DFT results

compound, space group, method, shortest N nearest-neighbour distance [angstrom], longest N–X distance (X = first-shell neighbor) [angstrom]
La2Ni4Sb2CN, C2/m, r²SCAN, 1.905, 1.905
C4H4N8O2, No. 14, HSE06+D3, 1.020, 1.407
Ga4NAs3, Cm, r²SCAN, 1.969, 2.180
Sr3N2 (strontium nitride), No. 12, r²SCAN, 2.492, 2.943
BN2Sc, No. 12, r²SCAN, 1.412, 1.565
Br8C10N2, No. 14, r2SCAN+D3(BJ), 1.174, 1.174
C6H6N2O5, P21/c, HSE06+D3, 1.045, 1.280
As2N2Nb3Ta, No. 8, r²SCAN, 2.245, 2.374
B3Ga2N5, No. 8, HSE, 1.539, 1.673
C12H16CdN2S8, No. 12, r2SCAN+D3(BJ), 1.333, 1.341
HgN6, No. 14, rev-vdW-DF2, 1.153, 1.230
CH8AsN3O4, P21/c, HSE06+D3, 1.008, 1.015
C6N6O3, P21, r2SCAN+D3(BJ), 1.152, 1.383